TPSS run on Fe1 Ir1 P1 (Amm2) finished: calculated band gap = 0.00 eV
GW (G0W0@PBE) run on Al2SeS (P-6m2), +1.6% biaxial strain in the (0001) plane finished: calculated band gap = 2.04 eV
GW (G0W0@LDA) run on rock-salt CaS (Fm-3m) finished: calculated band gap = 4.25 eV [measured: band gap 4.52 eV (cubic, single crystal, indirect, optical absorption)]
HSE06@PBE run on HfO2 (P3121), +4.5% shear strain between [11-20] and [1-100] finished: calculated band gap = 6.01 eV [measured: unstrained HfO2 (phase not stated): band gap 5.9 eV]
HSE06@PBE run on LaYAl2O6 (I-42m), -2% biaxial strain in the (001) plane finished: calculated band gap = 5.24 eV
HSE06@PBE run on As2 B3 P1 (Imm2) finished: calculated band gap = 1.81 eV
PBE0@PBE run on ordered MoS0.25Se1.25Te0.5 (P3m1), 15% unlike-species pairs, P3m1 ordering finished: calculated band gap = 1.45 eV
PBE+D3(BJ) run on Al2 Se2 Te1 (R-3m), same cell size and shape as Ga2Se2Te finished: calculated band gap = 0.00 eV
HSE06+D3(BJ) run on Ge3 N8 Zr3 (R-3m) finished: calculated band gap = 0.44 eV
PBE+D3 run on Ag1 Cu1 In4 (I422), (110)-plane biaxial strain: -3% finished: calculated band gap = 0.00 eV
DFT (PBE) run on Au1 Co2 Cu3 Sn6 (P312), +3.6% strain along [11-20], no Poisson relaxation finished: calculated band gap = 0.00 eV
LDA (VWN) run on α-aluminium fluoride finished: calculated band gap = 7.29 eV [measured: band gap 11.0 eV (approximate value)]
HSE06+D3(BJ) run on Al2 B1 Ga1 N4 (P-6m2) finished: calculated band gap = 2.99 eV
DFT (PBE) run on stannite-type CuZn2InSe4 finished: calculated band gap = 0.17 eV
PBE0@PBE run on ordered Sn0.5Ge0.25Si0.25O2 (Cmm2) finished: calculated band gap = 4.03 eV
PW91 run on ordered ZnS0.5Se0.5 (P3m1), (0001)-plane biaxial strain: +1% finished: calculated band gap = 1.44 eV